Computed values

Within B3LYP-D4/C-PCM with no outer waters, aqueous-phase [Ru(HPO$_{4}$)(H$_{2}$O)$_{5}$]+ (octahedral, doublet, ligand bound by 1 phosphoryl O, protonated at phosphoryl O; ligand, in any protonation state: phosphate) is found to have a bond length from Ru to the ligand's phosphoryl O of 1.973 Å, a shortest bond distance between ruthenium and an aqua ligand of 2.048 Å and a largest Ru–O$_{w}$ bond distance of 2.097 Å. Within B3LYP-D4/C-PCM with no outer waters, aqueous [Ru(H2PO4)(H2O)5]⁺ (octahedral, singlet, ligand bound by 1 phosphoryl O, protonated at phosphoryl O ×2; ligand, in any protonation state: phosphate) is found to have a bond length from Ru to the ligand's phosphoryl O of 2.139 Å, a shortest bond distance between ruthenium and an aqua ligand of 2.140 Å and a largest Ru–O$_{w}$ bond distance of 2.147 Å.